Formula & System & Method & Remark & Lower principal in-plane strain from the bulk's lattice (positive if tensile) [%] & Higher principal in-plane strain from the bulk's lattice (positive if tensile) [%] & Energy gained by relaxing the in-plane lattice [meV per cation] \\
\hline
free-standing ZrO2 slab (parent phase: tetragonal P42/nmc, orientation: (101), cation layers: 8) & indices referred to a 3.6 × 3.6 × 5.2 Å cell, in-plane lattice parameters optimized, as-cut areas used, clean surfaces & r2SCAN+rVV10 & not checked against measurements & -2.35 & -1.49 & 16.7 \\